Task: estimate the PBEsol result for ordered AlAs0.4Sb0.6 (R3m).
Answer: energy of formation -0.20 eV/atom

Task: estimate the HSE06+D3(BJ) result for NbW3S6Te2 (Imm2).
Answer: energy of formation -0.85 eV/atom

Task: estimate the r2SCAN result for VFe3 (Pm-3m) (remark: doubtful).
Answer: energy of formation 0.04 eV/atom

Q: What does MACE-MPA-0 (machine-learned potential) give for ZnCa3O (Pm-3m)?
A: The energy of formation is -1.28 eV/atom.

Q: What does r2SCAN give for MoCrHf2N2 (Amm2)?
A: The energy of formation is -0.86 eV/atom.

Q: What does MACE-MPA-0 (machine-learned potential) give for MnCa5Se6 (C2/m)?
A: The energy of formation is -1.74 eV/atom.

Q: What does r2SCAN give for Tl2LaAcTe3Se (C2/m) (42% unlike-species pairs, Cm ordering)?
A: The energy of formation is -1.43 eV/atom.

Q: What does HSE06 give for Sc4In3S (Cmmm) (remark: doubtful: it includes the strain energy of another functional's geometry)?
A: The energy of formation is -0.71 eV/atom.

Task: estimate the LDA result for Hf2Ir2Co2ZnIn (P-4m2) (remark: doubtful: it relaxed to a cell whose proportions differ from the given one's by over 8%).
Answer: energy of formation -0.51 eV/atom

Task: estimate the BEEF-vdW result for Nb7Ta4 (P-1) (remark: doubtful: it includes the strain energy of another functional's geometry).
Answer: energy of formation 0.00 eV/atom

Q: What does PET-OMat-S (machine-learned potential) give for MoSnPtS6 (P3m1) (remark: doubtful: it includes the strain energy of another functional's geometry)?
A: The energy of formation is -0.38 eV/atom.

Task: estimate the PET-OMAD-S (machine-learned potential) result for Ga5Sc4Ba (P4/mmm).
Answer: energy of formation -0.55 eV/atom

Task: estimate the RPA@r2SCAN result for CoV5Si2 (P-4m2).
Answer: energy of formation -0.43 eV/atom

Q: What does WC give for CrSi2 (P4/mmm) (remark: not the ground state)?
A: The energy of formation is -0.18 eV/atom.
Experiment gives CrSi2 (P6222) a formation enthalpy of -23.1 kcal/mol, or -0.334 eV/atom (298 K).

Q: What does PET-OMat-S (machine-learned potential) give for orthorhombic Ni2Ge?
A: The energy of formation is -0.30 eV/atom.
Experiment gives Ni2Ge (Pnma) a formation enthalpy of -26.3 kcal/mol (298 K).

Q: What does TM give for MgCd6S7 (R3m) (remark: doubtful: it includes the strain energy of another functional's geometry)?
A: The energy of formation is -0.73 eV/atom.

Task: estimate the PBEsol result for Fe4Ca4P4CN3 (I4mm).
Answer: energy of formation -0.91 eV/atom

Task: estimate the SOGGA result for HgInPTe (R3m).
Answer: energy of formation -0.09 eV/atom

Task: estimate the r2SCAN result for MgGeO3 (R-3) (62% unlike-species pairs, R-3 ordering).
Answer: energy of formation -2.23 eV/atom
Experiment gives MgGeO3 (phase not stated) a formation enthalpy of -1208.3 kJ/mol, or -2.5046 eV/atom (298 K).

Task: estimate the optB88-vdW result for Ti2SbBi (R-3m) (remark: doubtful: it includes the strain energy of another functional's geometry).
Answer: energy of formation -0.18 eV/atom

Task: estimate the HSE06 result for MoTiSe4 (Cmmm) (remark: doubtful: it includes the strain energy of another functional's geometry).
Answer: energy of formation -0.62 eV/atom

Q: What does PET-OMAD-S (machine-learned potential) give for Ta5C3P2 (R-3m)?
A: The energy of formation is -0.79 eV/atom.

Task: estimate the MACE-MPA-0 (machine-learned potential) result for NiTa5 (P63/mmc).
Answer: energy of formation 0.06 eV/atom

Task: estimate the rMS-RPBEl result for GaPbBi2 (Fm-3m).
Answer: energy of formation 0.13 eV/atom